First-principles data

crystal, case, method, remark, result
"Hf/1H-MoS2 monolayer with one upper-face S monovacancy (one Hf atom, no substrate)", -, rev-vdW-DF2 on r²SCAN+rVV10 geometries, the same calculation in r2SCAN+rVV10 missed its lab check, "E_ads at the most favorable site, referenced to the isolated atom, positive for binding 6.61 eV; E_TS − E_free atom for penetration through the sheet -1.62 eV; energy relative to an adatom on the pristine sheet at its deepest site -3.99 eV; energy relative to an adatom on the pristine sheet at the transition state for passing through 1.00 eV"
decomposition of adsorbed Ru(CH3C(CH2)CH3)Cl3 into adsorbed RuCl3 and adsorbed CH3C(CH2)CH3 on the Al-terminated (100) surface of RuAl, -, harmonic transition-state theory on rev-vdW-DF2, "this method missed its lab check on barriers; only an estimate, as no saddle converged", decadic logarithm of the forward rate coefficient in s⁻¹ at 200 °C 2.5; decadic logarithm of the forward rate coefficient in s⁻¹ at 300 °C 4.8; decadic logarithm of the forward rate coefficient in s⁻¹ at 400 °C 6.4
MgO(100)-supported Sn_5 cluster (bare support), "putative global minimum, unreacted with the surface", rev-vdW-DF2, the same calculation in r2SCAN+rVV10 missed its lab check; the program warned about an electronic state, "per-atom atomisation energy of the adsorbed cluster into gas-phase atoms, leaving the clean slab 2.70 eV"
Al2SiO5 with an amorphous structure, "one H2 molecule, single-cell bottleneck in a ring containing 2 aluminum, 3 silicon and 5 oxygen atoms, center-to-nearest-atom distance 1.64 Å in the pristine glass, closest approach 2.00 Å between H and O", r²SCAN+rVV10, not checked against measurements; a learned potential made the glass, "percolation barrier for permeation through the glass, measured from the free gas 1.29 eV; E_TS − E_min for diffusion (TS: highest point of the easiest path through the glass, min: lowest-energy site) 1.27 eV; change in the permeation barrier due to zero-point motion 0.17 eV"